Computed values

An O atom (bonded to 2 In and 2 Zn; 3.02 Å from the defect) at an O vacancy holding one H (charge +1; as H on metal; the missing O was bonded to 2 In and 1 Zn; nearest metals In at 2.0 Å, In at 2.1 Å, Zn at 2.2 Å, Zn at 3.1 Å and Ga at 3.2 Å) in low-density amorphous InGaZnO<sub>4</sub> (5.24 g/cm³) was studied in LAK on r²SCAN geometries (remark: such values missed their lab check; a learned potential made the glass; the sign means little, as η is near 1), where its nuclear quadrupole coupling constant C_Q of ¹⁷O equals -3.68 MHz.